Simulation summary

At the HSE06 + SOC level, GaSb/In0.125Al0.3125Ga0.5625Sb on InAs(001) shows a barrier height for electrons going from GaSb to In₀.₁₂₅Al₀.₃₁₂₅Ga₀.₅₆₂₅Sb of 0.232 eV, a barrier height for holes going from GaSb to In₀.₁₂₅Al₀.₃₁₂₅Ga₀.₅₆₂₅Sb of 0.0868 eV, a calculated bandgap of GaSb of 0.610 eV and a calculated bandgap of In₀.₁₂₅Al₀.₃₁₂₅Ga₀.₅₆₂₅Sb of 0.929 eV.
According to r²SCAN+rVV10, hexagonal carbon(0001) on top of SrGeTeO₆(112̄2) has a closest atomic contact across the interface of 2.91 Å and an interfacial dipole of -0.175 eV.
According to r²SCAN+rVV10 with HSE06 band edges, the interface between silver(001) and yttrium oxyfluoride (0001) has a barrier height Φ_Bn of 2.90 eV.
At the r²SCAN+rVV10 with HSE06 band edges level, Cmc21 Ca3Ti2O7(110) on R-3c IrF3(01-12) shows a barrier height for holes going from Ca₃Ti₂O₇ to IrF₃ of -1.15 eV and a barrier height for electrons going from IrF₃ to Ca₃Ti₂O₇ of -0.344 eV.